Within DD-RSH-CAM, interstitial Ti in Si2ON2 [Cmc21] is found to have an emission width at 300 K (hole capture at charge +1) of 0.65 eV. Within HSE06 hybrid DFT, a disordered solid solution of Zr(O1−xSx)2 (x = 0.25) [No. 14] (remark: The cell didn't keep the structure that is given, since its atoms moved up to 1.5 Å from their sites, so its values are those of a distorted form) is found to have a calculated band gap of 2.85 eV. The (010) surface of Tm2Pt [Pnma] (ending in Tm2Pt over Tm2Pt) was studied in r2SCAN meta-GGA, where its work function equals 3.26 eV. A (21-30) slab of WZ indium(III) arsenide (InAs-terminated, with InAs beneath) was studied in r²SCAN+rVV10, where its surface energy equals 0.63 J/m². Measurements on InAs (F-43m) find a surface energy of 0.43 J/m² (single crystal, (110) face, indentation). Within r2SCAN meta-GGA, the (001) surface of KCuAlF6 [Pnma] (ending in 2 F over F, from the bulk band edges) is found to have an ionization potential of 7.51 eV. A fluorine-on-tellurium substitution (F_Te) in zinc telluride [No. 216] was studied in HSE06 hybrid DFT, where its transition level above valence band (+1/-1) equals 1.44 eV and its transition level below conduction band (+1/-1) equals 0.88 eV. Ba on Cs's site in CsNaTiO3 [Cmcm] was studied in r²SCAN with HSE06 band edges (remark: further charges may be stable), where its emission width at 300 K (hole capture at charge 0) equals 0.65 eV. Within DD-RSH-CAM, a lanthanum-on-mercury substitution (La_Hg) in Hg2MgSe3 [No. 44] is found to have a transition level above valence band (+1/0) of 1.33 eV and a transition level below conduction band (+1/0) of 0.00 eV. A (110) slab of AgS4ScSn [No. 74] (terminated by a half layer of Ag, with 2 S beneath, from the bulk band edges) was studied in r2SCAN meta-GGA, where its ionization potential equals 5.82 eV. An antimony monovacancy (V_Sb) in SbScSe3 [No. 160] (defect formation energy minimized over growth conditions) was studied in r²SCAN+rVV10 with HSE06 band edges (remark: further charges may be stable), where its formation energy with Fermi level in mid gap equals -1.67 eV. Within r²SCAN+rVV10, the (0001) surface of PdTe2 [P-3m1] (ending in Te over Pd) is found to have a surface energy of 0.36 J/m². Within r²SCAN+rVV10, gold(II) sulfate [No. 61] is found to have a layer electron affinity of 6.63 eV, a layer thickness between outermost nuclei of 5.47 Å, a layer strain when freed of -2.2 %, a layer spacing in the crystal of 4.96 Å and a shortest contact between layers of 2.90 Å.